LaTiClF6 in P63/mmc by derived from HSE06, and from the study of self-trapping (r²SCAN, with the carrier's self-interaction removed), with any spin-orbit correction -> calculated E_g (incl. any SOC shift) − small electron polaron level depth 1.42 eV
NaIr₅Zn₂Al₂As in P4/nmm, #129 by r2SCAN meta-GGA -> elongation of the equilibrium morphology 1, flatness of the Wulff construction 5.84, Wulff area fraction of the main facet family 75 %, mean specific surface energy of the Wulff polyhedron 0.56 J/m², 5 nm particle formation energy -0.327 eV per atom, equilibrium morphology sphericity 0.57
L12 Co₃Pt by r2SCAN meta-GGA -> density ρ 12.65 g/cm³, ΔE vs. competing phases 33 meV atom⁻¹, cohesive energy 5.05 eV per atom, DOS at the Fermi level 0.61 per eV per atom
zinc-blende Ge₀.₅Si₀.₅ in F4̄3m, #216, (110) facet, slab: large by the study of adsorption in HSE06+D4 (starting from r²SCAN's structures) -> HSE06-D4 adsorption energy of CO -1.00 eV
Tc₅Ge₃ in I4/mcm, #140 by r2SCAN meta-GGA -> K_0 253 GPa
Co₃WN₄ in Pmn2₁, #31 by r2SCAN meta-GGA -> highest magnetic moment on any atom 2.14 Bohr magnetons, saturation magnetisation μ_0M_s 0.00 T
AlSi₃C₃N in P3m1, #156 by HSE06 hybrid DFT -> volume per atom 10 A^3/atom
BeAl2SiO6 in Cmce by r2SCAN meta-GGA -> volume per atom 9 A^3/atom
TaNb4S4 in I4/m by DFT (PBEsol) -> calculated energy gap 0.0 eV
ZrTaN2 in R-3m by r2SCAN meta-GGA -> volume per atom 11 A^3/atom
Li₃VO₄ in Pmn2₁, #31 by r²SCAN+rVV10 -> shear modulus of elasticity 36 GPa, elastic modulus (E) 93 GPa
Cs3Ba2TaO6 in C2/m by G₀W₀@r²SCAN -> calculated fundamental band gap from G₀W₀ 4.28 eV